First-principles data

Fe4CoAl (P4/mmm) was studied in BEEF-vdW, where its magnetic moment equals 1.82 Bohr magnetons per atom.
Ir substituting for Ru in half-Heusler VRuSb (F-43m) (1 in 8) was studied in DFT-r2SCAN (remark: doubtful: the moment doesn't fit the electron count, so bands are partly filled on this k-mesh), where its total spin moment per cell equals 0.778 μ_B and its max. atomic spin moment ms equals 0.182 μ_B.
Within DFT-r2SCAN, MoTa₉ (No. 12) is found to have a density of states within about 0.4 eV of the Fermi energy of 1.156 states/eV per atom.
In₃Hg₂ZnBa₆ (No. 71) was studied in DFT-PBEsol, where its density equals 6.455 g/cc, its mean nearest-neighbour distance equals 3.560 Å, its unit cell dimension a equals 5.822 Å, its lattice parameter b equals 8.268 Å, its unit cell dimension c equals 17.47 Å and its average distance from Zn to its 8 nearest neighbors equals 3.556 Å.
A neutral Sn monovacancy (next to 12 Ag) in Sn₃CuAg₁₁Sb (No. 25) (32 atoms per supercell, pure elements as reference) was studied in r2SCAN+SOC (remark: doubtful: it includes the strain energy of another functional's geometry), where its defect formation enthalpy ΔHf equals 1.02 eV.
Experimentally, FeSr2O3 (phase not stated) has an ordered moment of 3.1 μB (for Fe). Within DFT-HSE06, FeSr₂O₃ (No. 71) is found to have a theoretical maximum bandgap in the neighbourhood of the Fermi energy of 1.604 eV, a theoretical highest occupied to lowest unoccupied eigenvalue gap of 1.604 eV and a max. atomic spin moment ms of 3.533 μ_B.
Within DFT-PBEsol, a neutral Si antisite on the Sn site (site 1 of 3) in Sn₃Si₄Ge₇ (No. 44) (28 atoms per supercell, pure elements as reference) is found to have a defect formation enthalpy ΔHf of -0.11 eV.
A neutral Hf antisite on the Ni site (site 3 of 3) in Ni₉Hf₂Y (No. 12) (36 atoms per supercell, pure elements as reference) was studied in DFT-HSE06 (remark: doubtful: it includes the strain energy of another functional's geometry), where its defect formation enthalpy ΔHf equals 0.64 eV.
Within WC, MgCaSr₂Cl₈ (No. 71) (remark: doubtful: it includes the strain energy of another functional's geometry) is found to have a mixing energy relative to SrCaCl₄ and SrMgCl₄ in the Cmmm structure of 1.555 meV/atom.
A (110)-oriented surface of Al₄Fe₅Si (No. 123) (4.0 Å thick layer) was studied in DFT-r2SCAN (remark: doubtful), where its vacuum work function equals 4.41 eV.
Sn₂CdMg₃O₆ (No. 6) was studied in B3PW91, where its theoretical maximum bandgap in the neighbourhood of the Fermi energy equals 2.599 eV and its theoretical highest occupied to lowest unoccupied eigenvalue gap equals 2.599 eV.
Rh substituting for Mo in MoP2 (Cmc21) (1 in 12) was studied in optB88-vdW (remark: doubtful: it includes the strain energy of another functional's geometry), where its substitution energy E_sub equals 1.10 eV.
Ru incorporated on the Hf sublattice in Hf₂Si (No. 140) (on 1 of 16 sublattice sites) was studied in DFT-PBEsol, where its substitution energy E_sub equals 0.84 eV.
Within DFT (LDA), Ag₇Co₉ (No. 156) (remark: doubtful: it includes the strain energy of another functional's geometry) is found to have an E_form of 0.31 eV/atom.
Within DFT-HSE06, a sheet of BeTlSbCl6 (P3) (1 layer) (remark: doubtful) is found to have a directionally averaged hole effective mass (harmonic mean) of 2.365 m₀.
Within DFT-PBEsol, a (001)-oriented surface of RhLaSi₂ (No. 63) (6.3 Å thick layer) is found to have a density of states within about 0.2 eV of the Fermi energy of 0.571 states/eV per atom.
Within DFT-PBEsol, RhPtGa4 (P4/mmm) (remark: doubtful) is found to have a density of states within about 0.4 eV of the Fermi energy of 0.453 states/eV per atom.
A (110)-oriented surface of NbCaO₄ (No. 2) (3.7 Å thick layer) was studied in DFT-r2SCAN, where its theoretical energy gap equals 3.26 eV.
Within DFT-HSE06, the (001) surface of TlCl (Fm-3m) (19.0 Å film) is found to have an E_vac − E_CBM of 2.33 eV.
Within r2SCAN+D3(BJ)-ATM, a (010)-oriented surface of ordered Cd₀.₅Zn₀.₅O (No. 33) (10.3 Å thick layer) is found to have an E_vac − E_CBM of 4.97 eV.
Cu₃Na₃P₂Se₄S₄ (No. 1) was studied in DFT-r2SCAN, where its average electron effective mass equals 0.32 m₀.
Within DFT-r2SCAN, Mg substituting for Ti in NiAs-type TiSe (P63/mmc) (1 in 18) is found to have a unit cell dimension a of 3.487 Å, a unit cell dimension c of 6.649 Å, an average distance from the impurity site to the 6 nearest atoms of 2.633 Å and a relative change in volume per atom of 2.048 %.
Within DFT-PBEsol, Si₂As₂O (No. 36) is found to have a volume per atom of 19.8 Å³ per atom.
Within AM05, NbB₄ (No. 12) is found to have a volume per atom of 8.9 Å³ per atom.
Within DFT-r2SCAN, Cu incorporated on the Ni sublattice in NiFe₃N (No. 221) (on 1 of 8 sublattice sites) is found to have a density of states within about 0.4 eV of the Fermi energy of 0.723 states/eV per atom, a spin polarization ratio near the Fermi energy of -75.80 %, a total spin moment per cell of 69.67 μ_B and a max. atomic spin moment ms of 2.691 μ_B.
TiInTlKCl₆ (No. 146) was studied in HISS, where its volume per atom equals 30.5 Å³ per atom.
Within HISS, a (010) thin film of Fe₂P₂O₇ (thickness ≈ 12 Å, Cr substituted for the outermost Fe) is found to have an E_vac − E_CBM of 1.96 eV.
A neutral Pb monovacancy in antiperovskite PbLa₃C (40 atoms per supercell, pure elements as reference) was studied in SCAN (remark: doubtful: it includes the strain energy of another functional's geometry), where its defect formation enthalpy ΔHf equals 4.31 eV.
Within DFT (LDA), AlIn₆Mg₅ (No. 71) is found to have a density of states within about 0.4 eV of the Fermi energy of 0.399 states/eV per atom.
A neutral O vacancy (site 2 of 4) in ZnAl4O7 (C2/c) (48-atom cell, from the pure elements) was studied in DFT-r2SCAN, where its defect formation enthalpy ΔHf equals 6.35 eV.
Within r2SCAN+D3(BJ)-ATM, Ga₂GeO₅ (No. 58) is found to have an E_form of -1.99 eV/atom.
When La (Fm-3m) is measured, the bulk modulus is 24.8 GPa (fcc). Within DFT-PBEsol, fcc La (Fm-3m) is found to have a bulk modulus B of 28 GPa.